With PW6B95-D3(BJ)//ωB97X-D3(BJ), we obtain for the formation of CrO2Cl and SiH3Cl from CrO2Cl2 and SiH3 via gas-phase abstraction (remark: the same calculation in ωB97M-V missed its lab check on transition metals' reaction enthalpies) a reaction enthalpy ΔHr (298 K) of -181.1 kJ mol⁻¹. With B2GP-PLYP-D3(BJ)//ωB97X-D3(BJ), we obtain for gaseous La(OAc)3 (name: tris(acetato)lanthanum) (remark: not checked against measurements; the ion is at best metastable) an electron affinity E(optimized neutral) − E(optimized anion) of -0.09 eV and a vertical photodetachment energy of the anion of 0.62 eV. Calculations on an S atom (bonded to H and C, and to 2 W of the surface) of intact adsorbed BuSH on adsorbate-free W (110) facet (θ = 0.88 nm⁻²) with r2SCAN+rVV10 (remark: at best metastable, as a reacted form is lower) yield a bonded S–H distance of 1.36 Å, a bonded S–C distance of 1.85 Å, a shortest S–W_surf bond distance of 2.42 Å, a distance from S to the farthest surface W atom bonded to it of 2.44 Å and a height above the topmost non-hydrogen atom of the adsorbate-free surface of 2.0 Å. With r2SCAN+rVV10, we obtain for rearranged amorphous SiO2 with free OH groups after adsorption of 2.8 HCl/nm² (surface unit cell of 1.45 nm²) (remark: a rebuilt layer, which a real surface needn't reach; from a provisional projection; one patch of a glass that a learned potential made) an ICOHP_avg,before of retained Si–O back bonds for surface Si that ends up bonded to 1 added Cl of -8.80 eV and a post-modification mean ICOHP of surviving back bonds to O at surface Si bonded to 1 added Cl of -8.84 eV. With HSE06 ΔSCF on r2SCAN+rVV10 geometries, we obtain for a surface O atom (bonded to 3 Zn, and to C of the adsorbate; 0.3 Å below the adsorbate-free surface's top heavy atom) beside intact adsorbed HCOOH on bare wurtzite ZnO(10-10) surface (θ = 0.75 nm⁻²) (remark: at best metastable, as a reacted form is lower) an O 1s binding energy (referenced to the vacuum level of the adsorbate-free surface, calibrated to one measured line) of 536.69 eV and an O 1s binding energy shift relative to the substrate peak of 1.32 eV. With HSE06 on r2SCAN geometries, we obtain for the boron recoil atom in boron nitride (hexagonal BN structure, bonded to 3 N, 192-atom cell at 0 K, at r2SCAN+rVV10's lattice, kicked about 3° off [-1010], 3° from pointing at a bonded neighbour, on a line that passes 0.1 Å from the N atom 1.4 Å ahead, one trajectory after a recoil of 39.1 eV) (remark: not checked against measurements) a total formation energy of the relaxed residual defects of 9.40 eV. With r2SCAN+rVV10, we obtain for Au_3/β-Si3N4(10-10) with surface NH2 and NH densities of 4.5 and 4.5 nm⁻², respectively (lowest-energy geometry found, no chemical reaction with the support) (remark: this method missed its lab check; may include a change of the surface itself) an energy gain per atom on clustering of isolated adatoms (positive if clustering is favourable) of 1.14 eV, a detachment energy of one atom to an isolated adatom of 0.80 eV, a formation energy per atom relative to the bulk metal of 1.30 eV and an energy released per atom on forming the adsorbed cluster from free gas-phase atoms (positive if exothermic) of 2.51 eV. Calculations on aluminum at the hafnium position neighboring scandium at the hafnium position in monoclinic hafnium oxide (charge -1, spin 1/2, about C1 symmetry, nucleus: Sc with 7 O at 2.04 to 2.76 Å, part of the defect, 2.76 Å from the atom with the most spin) with PBEsol on HSE06 geometries (remark: not checked against measurements; this charge is never the stable one) yield a CQ(⁴⁵Sc) of -31.5 MHz. Calculations on barium at the boron position in zinc-blende boron phosphide (F-43m) with DD-RSH-CAM (remark: this method missed its lab check on levels) yield an E_ZPL (hole capture, initial charge -1) of 1.13 eV. Calculations on carbon at the aluminum position neighboring germanium at the aluminum position in α-alumina (charge +1, spin 1/2, about C3 symmetry, nucleus: Al with 6 O at 1.82 to 2.16 Å, 2.99 Å from the atom with the most spin, mean of 3 alike) with HSE (remark: the isotropic part lacks core polarization) yield a principal ²⁷Al hyperfine coupling of smallest magnitude of 4.36 MHz, a principal ²⁷Al hyperfine coupling of second-largest magnitude of 4.73 MHz and a largest-magnitude principal component of A(²⁷Al) of 8.05 MHz. Calculations on boron at the aluminum position neighboring a nitrogen monovacancy in wurtzite aluminum nitride (charge +3, Cs symmetry, local vibrational mode: the highest of 2) with HSE06 at r2SCAN's lattice yield a harmonic frequency ω of 1005 cm⁻¹. Calculations on a gallium-on-zinc antisite defect neighboring an indium monovacancy in IGZO (P2/m) (ordered cation arrangement, at the In site with 6 O nearest neighbours, mean distance 2.19 Å, net magnetization 2 μB in charge state +2 and 1 μB in charge state +1) with DD-r2SCAN (remark: the same atoms are lower as another defect) yield a double donor level (2+/1+) above Ev of 1.28 eV and a double donor level (2+/1+) below Ec of 2.81 eV.